DFT results

F6 Li1 Sb1 [P-31c] by PBE => V/N 14.1 Å³ per atom
Sc-V-Ni-Al compound ScVNiAl [F-43m] by PBE => site magnetic moment (max.) 2.29 μ_B, magnetisation μ0M 0.57 T, magnitude of the spin polarisation P at the Fermi energy 64 %, FM stabilisation energy against the most favourable competing order 76 meV per magnetic atom
Li1 O3 P1 [C2221] by r2SCAN0 => theoretical E_gap 9.16 eV
H2 Na4 O4 [Cmce] by r2SCAN+rVV10 => E_form -1.32 eV per atom